Ga4CdSb4S (space group R3m), +0.8% uniaxial strain along [11-20]; WC; energy relative to the unstrained cell: 0.385 meV/atom; uniaxial stress, positive in tension: 0.560 GPa
Hg5SeTe4 (space group I-4m2), +5.4% shear strain between [001] and [110]; DFT-LDA; energy relative to the unstrained cell: 6.191 meV/atom; shear stress: 1.132 GPa
Cs2AgBiCl6 double perovskite (space group Fm-3m), -0.75% biaxial strain in the (001) plane; vdW-DF-C09; energy relative to the unstrained cell: 0.717 meV/atom; mean in-plane stress, positive in tension: -0.521 GPa
Ga2In4Se5S (space group P3m1), +2.4% uniaxial strain along [1-100], other dimensions held; rev-vdW-DF2; energy relative to the unstrained cell: 3.234 meV/atom; uniaxial stress, positive in tension: 1.600 GPa
Y4Hf3 (space group I4/mmm), +2% biaxial strain in the (001) plane; DFT (PBEsol); energy relative to the unstrained cell: 4.116 meV/atom; mean in-plane stress, positive in tension: 1.357 GPa
intermetallic TiNiZn5 (space group P4/mmm), +1.6% biaxial strain in the (001) plane; r2SCAN meta-GGA (remark: doubtful); energy relative to the unstrained cell: 1.358 meV/atom
intermetallic Sc4Au3Cu (space group P4/mmm), +0.75% biaxial strain in the (001) plane; DFT (PBEsol) (remark: doubtful); energy relative to the unstrained cell: 0.927 meV/atom
GeAsSe (space group Pnna), +1.5% biaxial strain in the (001) plane; r2SCAN+D3(BJ); energy relative to the unstrained cell: 3.308 meV/atom; mean in-plane stress, positive in tension: 1.391 GPa